Simulation summary

| Compound | Space group | Functional | Result |
|---|---|---|---|
| BaAgScTe₃ | P2₁/m, monoclinic | r2SCAN+rVV10 | rms displacement along one axis at 298 K (Ag) 0.140 Å; rms displacement along one axis at 298 K (Ba) 0.115 Å; rms displacement along one axis at 298 K (Sc) 0.108 Å; rms displacement along one axis at 298 K (Te) 0.107 Å |
| GdBi₂AuO₆ | P2/m, monoclinic | DFT-r2SCAN | rms displacement along one axis at 298 K (Gd) 0.078 Å; rms displacement along one axis at 298 K (Bi) 0.078 Å; rms displacement along one axis at 298 K (Au) 0.072 Å; rms displacement along one axis at 298 K (O) 0.091 Å |